First-principles data

When YSc2AlInN5 [C2/m] is calculated with r²SCAN, the mass per unit volume is 5.532 g/cm^3, the mean NN distance is 2.188 Å, the unit cell dimension a is 5.541 Å, the b lattice parameter is 16.14 Å, the lattice parameter c is 5.531 Å and the lattice parameter β (conventional cell) is 108.5 degrees. We ran r2SCAN+SOC on a neutral Rh vacancy (next to 12 Rh) in CuRh3 [P-6m2, #187] (supercell size: 36 atoms, chemical potential limit: Cu-rich) (remark: doubtful: it includes the strain energy of another functional's geometry) and found that its energy of formation is 1.53 eV. When BiCu2Sc2 [P4/mbm, #127] is calculated with vdW-DF3-opt2, the DOS near E_F (about ±0.2 eV) is 0.453 states/eV per atom. We ran HSE12s on the (001) surface of Ti5Ir6Zn [Immm] (6.2 Å film) and found that its vacuum work function is 4.76 eV. We ran Hartree-Fock on Ir substituting for Si in β-cristobalite SiO2 [I-42d] (6.25% Ir) and found that its calculated largest gap near E_F is 12.59 eV and its calculated HOMO-LUMO energy gap ΔE_HL is 12.59 eV. In experiments on undoped SiO2 (amorphous), the band gap is 8.9 eV (approximate). We ran PBEsol on the (001) surface of HfPtGe [Pnma] (15.3 Å film) and found that its vacuum work function is 4.27 eV. When a neutral C interstitial in Au5Ca4Si3 [Cm, #8] (pure-element reservoirs, 36-atom supercell) is calculated with PET-OMAD-S (machine-learned potential), the energy of formation is 1.75 eV. We ran r2SCAN+SOC on the (100) surface of SnGe4C [I-4m2] (3.8 Å film, hydrogen-capped) and found that its calculated minimum vertical band gap is 0.276 eV. We ran HSE06 on a (110)-cut slab of Pt2RhTi3 (~8 Å thick ({110} of the parent tetragonal lattice), outermost Pt replaced by Ni) and found that its vacuum work function is 4.05 eV. When a neutral C vacancy (next to 1 Mo, 2 Ti and 3 Zr) in MoTiZr2C4 [C2/m, #12] (32-atom supercell) is calculated with r²SCAN, the DOS near E_F (about ±0.4 eV) is 0.291 states/eV per atom. When BiAg2NaBr6 [R3, #146] is calculated with r²SCAN, the unit cell dimension a is 7.269 Å and the lattice parameter c is 19.79 Å. When CuNiO2 [C2/m] is calculated with r2SCAN+rVV10 (remark: doubtful), the largest atomic spin magnetic moment is 1.550 μ_B.